DFT results

r2SCAN with half a core hole gives an O atom (of a hydroxyl; neighbours Zn at 2.02 Å (which has 4 O), In at 2.16 Å (5 O), In at 2.34 Å (6 O); H at 1.010 Å; 1.01 Å from the defect) at interstitial H (charge +1; as a hydroxyl; nearest metals Zn at 2.4 Å, Zn at 2.6 Å, Zn at 2.6 Å, In at 2.7 Å and In at 2.8 Å) in amorphous In-Zn oxide (In:Zn = 1:2) (1 eV broadening, energy scale calibrated to ZnO's measured peak) (remark: such values missed their lab check; a learned potential made the glass) a rising-edge energy at 0.25 Mb in the O K-edge absorption spectrum of 532.99 eV, an O K-edge XAS centroid (528–548 eV) of 540.26 eV, a photon energy of the 1st of 3 absorption maxima at the oxygen K edge of 535.2 eV, an absorption peak position E_peak at the O K edge (peak 2 of 3) of 537.8 eV and an O K-edge XAS peak energy E_peak (3rd of 3) of 541.0 eV.
r2SCAN meta-GGA gives an O atom (bonded to 4 In; 3.66 Å from the defect) at interstitial H (charge -1; as a hydroxyl; nearest metals In at 2.5 Å, In at 2.6 Å, In at 2.8 Å, In at 3.0 Å and In at 3.3 Å) in a-InGaO (In:Ga = 3:1) (remark: such values missed their lab check; a learned potential made the glass; it may ionize in a larger cell; metals trap two of the electrons, and in HSE06 such forms are almost never as stable as charge +1) a C_Q(¹⁷O) of 0.99 MHz and an EFG asymmetry parameter η of 0.75.